Computed values

compound & space group & theory & maximum long-time d-shell magnetic moment in the paramagnetic phase [μ_B] & max. instantaneous d moment [μ_B] & quasiparticle mass enhancement 1/Z \\
\hline
Ni$_{7}$Zn & Fm$\bar{3}$m & PBEsol+DMFT & 0.260 & 1.026 & 2.114 \\